Calculations on gaseous Ru(MeCp)2⁺ (doublet, cation of: bis(methylcyclopentadienyl)ruthenium) with ωB97X-D3(BJ) yield a shortest central atom–ligand distance d(Ru–C) of 2.170 Å, a longest center-to-ligand Ru–C distance of 2.270 Å and a MeCp-Ru-MeCp angle of 178 degrees.
Calculations on an In atom (bonded to 5 O and 1 H; to 6 O without the defect; 1.84 Å from the defect) at an O vacancy holding one H (charge -1; as H on metal; the missing O was bonded to 2 In and 1 Zn; nearest metals Zn at 1.8 Å, In at 2.3 Å, In at 2.3 Å, Ga at 3.2 Å and Ga at 3.7 Å) in low-density amorphous structure of InGaZnO$_{4}$ at 4.75 grams per cubic centimetre with r2SCAN meta-GGA (remark: not checked against measurements; a learned potential made the glass; metals trap two of the electrons, and in HSE06 such forms are almost never as stable as charge +1; without the cell's charged background, about 0.2 eV higher per unit of positive charge; with the core hole its sign may differ) yield an initial-state In 1s core-level binding energy shift relative to the In average in the defect-free film of -0.23 eV and an initial-state ΔBE(In 1s) vs. the same atom without the defect of 0.04 eV.